Calculated properties

PBEsol run on Pt4Zn3Ga (C2/m), Tl substituting for Ga, 1 in 4 finished: substitutional energy = 1.97 eV
vdW-DF-C09 run on CaLa₃Pt₈ (Cm, No. 8), lanthanum-site potassium (K_{La}) (next to 1 Ca, 3 La and 12 Pt), 1/9 substitution (remark: doubtful: it includes the strain energy of another functional's geometry) finished: substitutional energy = 2.21 eV